First-principles data

Si_Ga at the 180° domain wall parallel to (11-20) in hexagonal wurtzite GaN, defect in the +1 charge state, armchair inversion domain wall, 1 defect/114 Å² of wall; HSE06 on r²SCAN+rVV10 geometries (remark: not checked against measurements; uncorrected for its images' field, which can attract the wall); binding energy of the defect to the domain wall, positive for attraction 0.136 eV; magnitude of the defect energy difference between the two domains 0.000 eV
V_O at the 180° (010) domain wall in orthorhombic Pca2_1 HfO2, with the tetragonal pattern reversed and the polar layers in register, which is locally Pbca, at -2% biaxial strain across the polar axis, charge 0, defect at (0.25, 0.75, 0.25) of the non-polar parent's cell, 3-fold O site, one defect per 52 Å² of wall; LDA on r²SCAN+rVV10 geometries (remark: not checked against measurements); binding energy of the defect to the domain wall, positive for attraction 0.019 eV; magnitude of the defect energy difference between the two domains 0.001 eV
Cr_Ga at the 180° domain wall parallel to (21-30) in hexagonal wurtzite GaN, IDB* model, kink interval 2½ cells, step mechanism: kink motion, charge: 0, wall area per defect: 87 Å²; HSE06 on r²SCAN+rVV10 geometries (remark: not checked against measurements); binding energy of the defect to the domain wall, positive for attraction 0.290 eV; magnitude of the defect energy difference between the two domains 0.003 eV
nitrogen substituted on the oxygen site at the 180° domain wall on (010) in ferroelectric Pca2_1 Hf0.5Zr0.5O2, with the tetragonal pattern kept and the polar layers in register, cations ordered in planes that alternate along c, at -1% biaxial strain across the polar axis, charge -1, defect at (0.25, 0.75, 0.25) of the non-polar parent's cell, 3-fold O site, one defect per 53 Å² of wall; PBEsol on r²SCAN+rVV10 geometries (remark: not checked against measurements; the wall slides freely from some places; the wall is held partway through a step, so it depends on the defects' spacing; uncorrected for its images' field, which can attract the wall); binding energy of the defect to the domain wall, positive for attraction 0.383 eV
Be_Ga at the 180° domain wall parallel to (21-30) in hexagonal wurtzite GaN, IDB* model, kink interval 2½ cells, step mechanism: kink motion, charge: -1, wall area per defect: 87 Å²; r²SCAN+rVV10 (remark: not checked against measurements; uncorrected for its images' field, which can attract the wall); binding energy of the defect to the domain wall, positive for attraction 0.142 eV; magnitude of the defect energy difference between the two domains 0.000 eV
(Mg_Al, V_N) defect pair at the 180° domain wall parallel to (11-20) in hexagonal wurtzite AlN, armchair wall between inversion domains, defect charge +2, coordinates (0.333, 0.667, 0) and (-0.333, 0.333, 0) referred to the nonpolar parent cell, one complex in 107 Å² of wall; LDA on r²SCAN+rVV10 geometries (remark: not checked against measurements; uncorrected for its images' field, which can attract the wall); binding energy of the defect to the domain wall, positive for attraction 0.336 eV; magnitude of the defect energy difference between the two domains 0.000 eV
Hf in place of Ti at the head-to-tail 90° domain wall on (101) in tetragonal PbTiO3, charge 0, defect at (0.5, 0.5, 0.5) of the non-polar parent's cell, one defect per 89 Å² of wall; r²SCAN on r²SCAN+rVV10 geometries (remark: not checked against measurements); binding energy of the defect to the domain wall, positive for attraction 0.132 eV; magnitude of the defect energy difference between the two domains 0.001 eV
Mg_Ti–V_O defect dipole at a (100) 180° ferroelectric domain wall in tetragonal PbTiO3, a and b fixed at SrTiO3, charge 0, defect at non-polar parent-cell positions (0.5, 0.5, 0.5) and (0.5, 0.5, 0), wall coverage one defect per 65 Å²; r²SCAN on r²SCAN+rVV10 geometries (remark: not checked against measurements; the defect partly reverses its neighbours); binding energy of the defect to the domain wall, positive for attraction 0.060 eV
Sr substituting for Pb at the 180° domain wall on (110) in tetragonal PbTiO3, a and b locked to those of SrTiO3, defect with q = 0 at (0, 0, 0) (non-polar parent cell, fractional), A_wall = 91 Å² per defect; r²SCAN on r²SCAN+rVV10 geometries (remark: not checked against measurements); binding energy of the defect to the domain wall, positive for attraction 0.096 eV; magnitude of the defect energy difference between the two domains 0.000 eV